First-principles data

With r2SCAN+rVV10//rev-vdW-DF2, we obtain for the dissociation of adsorbed HCOOH into adsorbed HCOO and H on PF3-precovered Ru(0001) (2.9 PF3 per nm²) (periodic surface cell of 1.02 square nanometres) (remark: not checked against measurements) a reaction energy at infinite separation of the adsorbed species of -1.13 eV.
With optB88-vdW//rev-vdW-DF2, we obtain for the surface reaction MoBr4* + H* → MoBr3* + HBr* on an Mo/Si-terminated tetragonal MoSi2(110) slab (remark: this method puts whole depositions too far uphill) a reaction energy at infinite separation of the adsorbed species of 1.62 eV.
Calculations on the reaction Si-O + H2S → Si-SH + H-O of one molecule with one Si-O bond in amorphous silicon oxycarbide with 9% C and no H (modelled as Si42C10O64) (at one 1.67 Å bond picked as typical, with the attacked Si bonded to 3 O and 1 C, and the leaving O to 2 Si at an angle of 131° to the bond) with PBE0-D3(BJ) on r2SCAN+rVV10 geometries (remark: the same calculation in r2SCAN+rVV10 missed its lab check on reaction energies; the glass is a bond-switching model) yield an energy of the product minus that of the free molecule plus the empty glass of 0.86 eV.
Calculations on the dissociation step Mo(NH3)P(PF3)3(ad) → MoP(PF3)3(ad) + NH3(ad) on β-Mo2N(001) with mixed Mo/N termination with r2SCAN+rVV10//rev-vdW-DF2 (remark: this method puts whole depositions too far uphill; the program warned about an electronic state) yield a reaction energy at infinite separation of the adsorbed species of -0.98 eV.
With rev-vdW-DF2, we obtain for Pt(cod)* + O* → Pt(cyclo[CH2CH2CHCHCH2CHCHCH])* + OH* on Pt(111) (cod: 1,5-cyclooctadiene) (remark: this method puts whole depositions too far uphill) a reaction energy at infinite separation of the adsorbed species of 0.30 eV.
With HSE06-D3(BJ)//r2SCAN+rVV10, we obtain for the reaction GaCl3(g) → GaCl2* + Cl* (dissociative adsorption; GaCl2 goes to the Al rest atom and Cl to the Al adatom) at an adatom and the nearest rest atom (bare Al and bare Al) on clean AlN(0001)-2×2 with Al adatoms (1.00 nm² cell) (remark: not checked against measurements; other bonds change too) an energy change on going from the separated reactants to the product of -4.46 eV.
Calculations on the reaction Zr(N(CH3)2)3(Cp)* → Zr(N(CH3)2)2(Cp)* + N(CH3)2* on Si-terminated ZrSi2(021) (axes c < a < b) with r2SCAN+rVV10//rev-vdW-DF2 (remark: this method puts whole depositions too far uphill) yield a reaction energy at infinite separation of the adsorbed species of -2.11 eV.
Calculations on Al(C2H5)2F* → Al(C2H5)2* + F* on the Al-terminated NiAl(100) surface with rev-vdW-DF2 (remark: this method puts whole depositions too far uphill) yield a reaction energy at infinite separation of the adsorbed species of -0.11 eV.
Calculations on the step CH3OH* + Br* → CH3O* + HBr* on Mo(321) with a preadsorbed Br coverage of 6.3 nm⁻² (periodic surface cell of 1.11 square nanometres) with RPBE//rev-vdW-DF2 (remark: not checked against measurements) yield a reaction energy at infinite separation of the adsorbed species of 0.33 eV.
Calculations on SiH2I2* → SiH2I* + I* on the Si-terminated NbSi2(10-12) surface with 7.8 CH3O/nm² preadsorbed (periodic surface cell of 1.53 square nanometres) with optB88-vdW//rev-vdW-DF2 (remark: not checked against measurements; the surface itself rearranges; it may split as it lands; the layer rearranges into a higher form than its reference, and a lower one may exist; an adsorbed state may be short-lived) yield a reaction energy at infinite separation of the adsorbed species of 1.00 eV.
With rev-vdW-DF2, we obtain for the reaction Sc(MeCp)3* + H* → Sc(MeCp)2* + MeCpH* on Sc/Si-terminated ScSi(010) (axes c < a < b) (MeCpH: 1-methylcyclopentadiene) (remark: this method puts whole depositions too far uphill; an adsorbed state has a lower form, perhaps behind a barrier) a reaction energy at infinite separation of the adsorbed species of -0.42 eV.
With r2SCAN on r2SCAN+rVV10 geometries, we obtain for the reaction Si-N + CH3OH → Si-OCH3 + H-N of one molecule with one Si-N bond in amorphous phase of Si2N2O (a single 1.75 Å bond taken as typical, Si under attack has 1 Si–O and 3 Si–N bonds, leaving N bridges 3 Si with angles of 87° and 134° to the attacked bond) (remark: the same calculation in r2SCAN+rVV10 missed its lab check on reaction energies; a learned potential made the glass; other bonds change too; the attacked bond doesn't fully break) an energy of the product minus that of the free molecule plus the empty glass of 2.29 eV.
With rev-vdW-DF2//r2SCAN+rVV10, we obtain for the reaction O-H* + O-Al(acac)2* → (O)2Al(acac)* + Hacac (later ligand exchange; following O-H* + Al(acac)3 → O-Al(acac)2* + Hacac; the grafted Al is bonded to one O of the surface) on amorphous SiO2 surface with 4.1 OH groups per square nanometer (computational cell spanning 1.45 nm^2) (remark: not checked against measurements; one patch of a glass that a learned potential made) a reaction energy to the separated products, at the best site found of 1.57 eV.
With RPBE//rev-vdW-DF2, we obtain for the reaction CH3CHCH* → CH2CHCH* + H* on Rh(100) (remark: not checked against measurements) a reaction energy at infinite separation of the adsorbed species of -0.15 eV.
With r2SCAN+rVV10//rev-vdW-DF2, we obtain for the reaction Hf(N(CH3)2)4* + H* → Hf(N(CH3)2)3* + HN(CH3)2* on Hf/N-terminated HfN(100) (remark: this method puts whole depositions too far uphill) a reaction energy at infinite separation of the adsorbed species of 0.42 eV.
Calculations on the reaction Ta-N + HCl → Ta-Cl + H-N of one molecule with one Ta-N bond in amorphous phase of Ta3N5 (one representative scissile bond (2.12 Å), attacked Ta centre bound to 6 N, leaving-group N bound to 4 Ta at 88°, 99° and 171° to the scissile bond) with PBE0-D3(BJ) on r2SCAN+rVV10 geometries (remark: the same calculation in r2SCAN+rVV10 missed its lab check on reaction energies; a learned potential made the glass; other bonds change too; the search is unsure in glasses with a metal; the molecule splits at another bond first; the attacked bond doesn't fully break) yield an energy of the product minus that of the free molecule plus the empty glass of 0.98 eV.
With PBE0-D3(BJ) on r2SCAN+rVV10 geometries, we obtain for the reaction Ga-O + HBr → Ga-Br + H-O of one molecule with one Ga-O bond in amorphous phase of Ga2O3 (lowest identified by screening such bonds) (remark: the same calculation in r2SCAN+rVV10 missed its lab check on reaction energies; a learned potential made the glass; the search is unsure in glasses with a metal; the attacked bond doesn't fully break) an energy of the product minus that of the free molecule plus the empty glass of -1.72 eV.
With RPBE//rev-vdW-DF2, we obtain for the dissociation of TaNI3* into TaNI2* and I* on N-terminated ε-TaN(10-11) (remark: this method puts whole depositions too far uphill) a reaction energy at infinite separation of the adsorbed species of -0.55 eV.
Calculations on the etch step (*Si)(*SiH)Si(OH)2 + H2O(g) + NH3(g) → (*Si)Si(OH)3 + *SiH2 + NH3(g) (H2O breaking the Si-Si chain bond, with NH3 as the proton's relay; once the site has reacted with 1 H2O) on Si(110) with a monolayer of H (one on each outermost Si atom) (lateral cell size: 1.25 nm²) with RPBE//r2SCAN+rVV10 (remark: not checked against measurements; other bonds change too) yield a reaction energy ΔEr (free reactants → free products) of 0.44 eV, a relative energy of the adsorbed product state (separated reactants = 0) of 0.53 eV and an E_des of the gaseous product of -0.09 eV.
With r2SCAN+rVV10//rev-vdW-DF2, we obtain for the dissociation of adsorbed Ir(CH2CHCH2)3 into adsorbed Ir(CH2CHCH2)2(CH2CCH2) and H on CH3C-precovered Ir(111) (5.0 CH3C per nm²) (periodic surface cell of 1.61 square nanometres) (remark: this method puts whole depositions too far uphill) a reaction energy at infinite separation of the adsorbed species of -2.32 eV.
Calculations on the reaction Ge-Ge + NH3 → Ge-NH2 + H-Ge of one molecule with one Ge-Ge bond in amorphous phase of GeSe (scission of a representative 2.47 Å Ge–Ge bond, attacked end attached to 2 Se and 2 Ge, leaving end to 2 Se and 2 Ge at 91°, 102° and 151° relative to the scissile bond) with rev-vdW-DF2 on r2SCAN+rVV10 geometries (remark: the same calculation in r2SCAN+rVV10 missed its lab check on reaction energies; a learned potential made the glass) yield an energy of the product minus that of the free molecule plus the empty glass of 1.79 eV.
With RPBE//rev-vdW-DF2, we obtain for the reaction Al(C2H5)(hfac)* → Al(hfac)* + C2H5* on Al/Cu-terminated η2-CuAl(001) (axes b < c < a) (hfac: hexafluoroacetylacetonate) (remark: this method puts whole depositions too far uphill) a reaction energy at infinite separation of the adsorbed species of 0.66 eV.
Calculations on Al(CH3)3* → Al(CH3)2* + CH3* on Cl-precovered (5.9 nm⁻²) Al/Rh-terminated RhAl(110) (periodic surface cell of 1.01 square nanometres) with RPBE//rev-vdW-DF2 (remark: this method puts whole depositions too far uphill; the layer rearranges into a higher form than its reference, and a lower one may exist) yield a reaction energy at infinite separation of the adsorbed species of -0.52 eV.
Calculations on the reaction Ta((CH3)3CN)(N(CH3)2)* → Ta(N(CH3)2)* + (CH3)3CN* on Al-terminated Al3Ta(110) precovered with 17.2 Al per nm² (periodic surface cell of 1.4 square nanometres) with RPBE//rev-vdW-DF2 (remark: this method puts whole depositions too far uphill; the surface itself rearranges; an adsorbed state may be short-lived) yield a reaction energy at infinite separation of the adsorbed species of -0.39 eV.
Calculations on CH3CNHCH* → CH3CNCH* + H* on Co/Si-terminated CoSi2(110) with optB88-vdW//rev-vdW-DF2 (remark: not checked against measurements) yield a reaction energy at infinite separation of the adsorbed species of 0.06 eV.
With r2SCAN+rVV10, we obtain for the ligand transfer O* + MoF6 → O-MoF5* + F*, which hands F to a top Mg atom (originally bonded to 5 O) on adsorbate-free MgO(100) (in-plane supercell area: 1.41 nm2) (remark: not checked against measurements; includes a rearrangement of the surface; its electronic state is in doubt; the path was followed in a higher electronic state) an energy change from the separated reactants to the product of -1.06 eV.
With r2SCAN+rVV10//rev-vdW-DF2, we obtain for the elementary step CHC(C)CC* → CCCC* + CH* on RuAl(110) with mixed Al/Ru termination (remark: not checked against measurements; the slab's lower magnetic state isn't used) a reaction energy at infinite separation of the adsorbed species of -1.00 eV.
Calculations on the reaction cyclo[C(C)CHCHCHCH]* → CHCHC(C)CHCH* on Si-terminated HfSi(210) (axes b < c < a) with RPBE//rev-vdW-DF2 (remark: not checked against measurements) yield a reaction energy at infinite separation of the adsorbed species of 0.75 eV.
Calculations on the ligand transfer F* + Al(CH3)2(OCH3) → OCH3* + AlF(CH3)2, which hands OCH3 to a top La atom (originally bonded to 9 F) on (0001) facet of LaF3 (in-plane supercell area: 1.33 nm2) with RPBE//r2SCAN+rVV10 (remark: not checked against measurements; other bonds change too) yield a reaction energy ΔE = E(separated products) − E(separated reactants) of 0.14 eV, a reaction energy with products still adsorbed, relative to the separated reactants of -0.66 eV and an energy change on desorption of the gaseous product of 0.79 eV.
With HSE06-D3(BJ)//r2SCAN+rVV10, we obtain for the etch step (*Ge)2(*GeH)GeH + F2(g) → (*Ge)2(*GeH)GeF + HF(g) (F2 replacing H) on H/Ge(100)-(2×1) with H-Ge-Ge-H dimers (lateral cell size: 1.28 nm²) (remark: not checked against measurements; the molecule's second half may instead land elsewhere or escape) a relative energy of the adsorbed product state (separated reactants = 0) of -6.19 eV and an E_des of the gaseous product of 0.16 eV.
Calculations on the loss of one H atom from adsorbed CH3N(C)CHCHO to the Co(0001) surface, leaving CH3N(C)CHCO* and H* with r2SCAN+rVV10//rev-vdW-DF2 (remark: not checked against measurements) yield a reaction energy at infinite separation of the adsorbed species of -0.31 eV.
With rev-vdW-DF2, we obtain for the reaction ZrCp2Cl* → ZrCpCl* + (Cp)* on Al-terminated D023-ZrAl3(110) (remark: this method puts whole depositions too far uphill) a reaction energy at infinite separation of the adsorbed species of -0.26 eV.